Simulation summary

formula; space group; case; theory; remark; result
(11-20)-oriented CuPt-ordered In0.5Ga0.5As surface; -; 6.2 Å thick film; HSE06; -; CBM depth below vacuum 4.4 eV
SnHfS2Te2; No. 6; -; PBE+D3(BJ); -; "a-axis length 6.378 angstrom; cell length b 3.738 angstrom; c 6.813 angstrom; mass density 6.306 g/cm3; ⟨dNN⟩ 2.655 angstrom; angle between the a and c axes of the conventional cell 91.35 °"
Na4PdPtAs4 (sodium palladium platinum arsenide); No. 12; (1 0 0) surface plane, 13.6 Å thick film; PBE; -; surface energy 0.2 J m-2
GeSi3; R3m; (11-20) surface, 11.6 Å film, hydrogen-capped; PBE; -; CBM depth below vacuum 3.6 eV
HfSSe; No. 156; sheet, 2-layer-thick film; PBE; doubtful; CBM depth below vacuum 5.1 eV
PtSeTe; -; neutral vacancy on the Se sublattice (site 1 of 3) in a sheet, 36-atom supercell, elemental reference states; PBE; -; defect formation energy 1.2 eV
IrCo2Ni; Pmmm; (110) surface, 6.3 Å film; revPBE; not the ground state; magnetic moment per atom 1.2 μB/atom
SrLaCuO4 (strontium lanthanum copper oxide); No. 107; (1 0 0) surface plane, 5.7 Å thick film; LDA; -; surface energy 1.4 J m-2
ScNaNCl; No. 160; neutral Sc antisite on the Na site, 52-atom supercell, elemental reference states; PBEsol; -; defect formation energy 0.3 eV
(0 1 0)-oriented GeSc2SeTe3 surface; No. 44; 5.7 Å thick film; LDA; -; computed Eg^dir 0.880 eV
WHfMo2Se8 (tungsten hafnium molybdenum selenide); No. 25; -; LDA; -; mean density of states in a window of roughly ±0.4 eV centred on EF 0.336 states/eV per atom
Zn5CdS3Te3; No. 156; substitutional P impurity at the Te site (next to 1 Cd and 3 Zn), sublattice concentration 1/9; LDA; -; "a-axis length 3.977 angstrom; c 20.09 angstrom; average nearest-neighbor distance at the 4-coordinate dopant site 2.292 angstrom; ΔV_atom/V_atom -2.751 %"